First-principles data

Crystal  System  Method  Average Hf-O bond length to the surface before the kick [Å]  Initial length of the Hf–S bond to the surface [Å]  Initial length of the S–Hf bond to the surface [Å]  Hf-S bond length within the group before the kick [Å]  Q_Bader(group) before recoil [e]  q(Hf) of the kicked atom (Bader partitioning, before recoil) [e]
reconstructed m-HfO2(001) with S_O substitutions at 2.8 nm⁻², introduced after reconstruction of the bare surface  recoil ejection of HfS from the surface, collective outward-normal kick to HfS including bridging ligands, 4 Hf-O, 1 Hf-S and 1 S-Hf surface bonds, Hf 1.16 Å below the highest atom, 1.06 nm² cell, 0 K  r2SCAN  2.08  2.93  2.44  2.54  1.35  2.50